Calculated properties

Within r²SCAN on HSE06 geometries, Cd on Ga's site next to Fe on Ga's site in wurtzite GaN [P63mc] (charge -1, spin 5/2, about Cs symmetry, nucleus: Ga with 4 N at 1.94 to 1.95 Å, 3.19 Å from the atom with the most spin, mean of 2 alike) (remark: the isotropic part lacks core polarization; in a test radical the isotropic part was over 25% off the all-electron value) is found to have an A_iso(⁶⁹Ga) of 6.68 MHz and an anisotropic part (A∥ − a_iso)/2 of the ⁶⁹Ga hyperfine interaction of 0.95 MHz.

Within r²SCAN ΔSCF on r²SCAN+rVV10 geometries, a C atom (in a molecule with no bond to the surface; bonded to O and Co; one of 2 alike) of intact adsorbed CoCp(CO)2 on hydroxylated α-Al2O3(0001) surface with 15.3 bridging OH groups per nm² (at a coverage of 0.73/nm²) (remark: not checked against measurements) is found to have an initial-state part of the C 1s shift (relative to C bonded to O and Co in gaseous CoCp(CO)2) of 0.13 eV.

The B-Sc pair (B_Si–Sc_Si) in 4H-SiC [#186] (4H polytype, charge -1, Cs symmetry, local vibrational mode: the highest of 4, in a phonon gap) was studied in DFT (r2SCAN) (remark: its lab check passed, but had no case like this), where its harmonic vibrational frequency equals 711 cm^-1 and its harmonic vibrational frequency with the defect's ¹¹B replaced by ¹⁰B equals 717 cm^-1.

An ordered monolayer of the carboxylic acid C12H24O2 (R-COOH → RCOO* + H*, R = undecyl, H* on a surface anion) on pristine AlN(10-10) (Γ = 2.59 molecules nm⁻², 2/cell) was studied in rev-vdW-DF2 (remark: this kind of calculation missed its lab check; such changes were mostly too negative), where its work function shift relative to the uncoated surface, from the vacuum potential step in the absence of band bending equals -1.44 eV.

Within r²SCAN on HSE06 geometries, a Rh substitutional on Sn in cassiterite (SnO2) (charge +1, spin 1, about D2h symmetry, nucleus: Sn with 6 O at 2.06 to 2.07 Å, 4.77 Å from the atom with the most spin, mean of 4 alike) (remark: the isotropic part lacks core polarization) is found to have an isotropic ¹¹⁹Sn hyperfine coupling constant A_iso of 3.21 MHz and an anisotropic ¹¹⁹Sn hyperfine coupling constant b (A∥ = a + 2b) of -0.24 MHz.

Within r²SCAN ΔSCF on r²SCAN+rVV10 geometries, a surface Hf atom (bonded to 6 O; 1.7 Å below the adsorbate-free surface's top heavy atom) beside intact adsorbed Cl2 on amine-functionalized monoclinic HfO2(001) bearing 3.8 bridging NH2 and 3.8 bridging OH groups per square nanometer (at a coverage of 0.95/nm²) (remark: its lab check passed, but had no case like this; the surface is metastable, as it has a lower form; its calibration, in a metal, may not carry over; at best metastable, as a reacted form is lower; a bond of the surface opens; less sure for a transition metal in a compound) is found to have a Hf 4f7/2 core ionization energy (relative to the vacuum level of the surface with no adsorbate, calibrated using one experimental peak) of 20.89 eV.

Within HSE06-D3//r²SCAN+rVV10, atomic N adsorbed on amorphous Si2N2O with 1.7 NH2, 3.4 OH and 3.4 NH per nm² (surface coverage 0.85 /nm²) (remark: not checked against measurements; one small patch, and a learned potential made the glass; the surface is metastable, as it has a lower form; a bond of the surface opens) is found to have an adsorption energy, defined as E(adsorbate/surface) − E(surface) − E(free adsorbate) of -2.80 eV and an adsorption energy relative to ½ N2 of 2.10 eV.

Within rev-vdW-DF2//r²SCAN+rVV10, the etch step (*O)2Si(OH)2 + H2O(g) + H2O(g) → (*O)Si(OH)3 + *OH + H2O(g) (H2O breaking the Si-O back bond, with a second H2O as the proton's relay; once the site has reacted with 1 H2O) on (10-10) face of α-quartz SiO2 carrying 7.6 vicinal silanol groups per nm² (in-plane cell area of 1.31 nm²) (remark: not checked against measurements) is found to have a combined adsorption energy E_ads of both molecules in the pre-reaction complex (negative if favourable) of -1.27 eV, a net energy change from isolated reactants to isolated products of 0.27 eV, a ΔE_rxn (separated reactants → separated products, best site found) of -0.31 eV and an energy change on forming the adsorbed products from the separated reactants of -0.18 eV.

a bilayer of ZrSSe (S-Zr-Se from the bottom) on PtSe2 in AbC CaB stacking (sites lettered from the bottom, anions in capitals, strained to a common lattice) was studied in r²SCAN+rVV10 (remark: not checked against measurements), where its E_rel (reference: AbC AbC stacking) equals 86.65 meV per unit cell, its vdW gap d_vdW (atomic plane to atomic plane) equals 3.672 Å and its electrostatic potential step Δφ across the slab (vacuum above minus below) equals -160.5 mV.

An Ir substitutional on Mg in ordered Mg0.25Zn0.75Se [#215] (atomically ordered alloy) was studied in DD-RSH-CAM, where its zero-phonon line for electron capture in charge state +1 equals 2.38 eV, its E_rel (e⁻ capture at q = +1) equals 0.46 eV, its avg. phonon energy (e⁻ capture at q = +1) equals 22 meV, its lower bound on the Huang–Rhys factor S for electron capture in charge state +1 equals 20.6, its classical barrier for nonradiative electron capture in the +1 charge state equals 2.01 eV and its vertical emission energy for radiative electron capture by the +1 state equals 1.92 eV.

Within r²SCAN with semicore states, an O atom (bonded to 2 Ga and 1 Zn at 1.88 to 1.99 Å) in amorphous Ga-Zn oxide (Ga:Zn = 2:1) (defect-free, quenched sample 7) (remark: such values missed their lab check; a learned potential made the glass) is found to have a ¹⁷O quadrupole coupling constant (C_Q) of 2.69 MHz.

the Ni(CH2CHCH2)(CH2CCH2)–H bond-breaking step Ni(CH2CHCH2)2* → Ni(CH2CHCH2)(CH2CCH2)* + H* on Ni-terminated δ-Ni2Si(100) (b < a < c) with 4.8 I nm⁻² preadsorbed (A = 1.05 nm²) was studied in optB88-vdW//rev-vdW-DF2 (remark: the same calculation in rev-vdW-DF2 missed its lab check on clean surfaces' barriers; close to its periodic image, so may depend on the cell's size; the barrier may be too high, as the path starts above the reactants' lowest state; the layer rearranges into a higher form than its reference, and a lower one may exist), where its activation barrier relative to the adsorbed reactant equals 1.78 eV.